DFT results

Nb6SnWS16 in Pm was studied in rev-vdW-DF2, where its formation energy equals -1.0 eV per atom.